First-principles data

Calculations on hydrogen in an interstitial position neighboring a boron substitutional on gallium in zincblende GaAs (charge 0, spin 1/2, about C3v symmetry, nucleus: As with 4 Ga at 2.44 to 2.46 Å, 3.74 Å from the atom with the most spin, mean of 3 alike) with hybrid DFT (HSE06) (remark: the isotropic part lacks core polarization; in a test radical the isotropic part was over 25% off the all-electron value) yield a principal ⁷⁵As hyperfine value (smallest in size) of 40.3 MHz, a principal ⁷⁵As hyperfine value (middle in size) of 42.1 MHz and a principal ⁷⁵As hyperfine value (largest in size) of 68.9 MHz.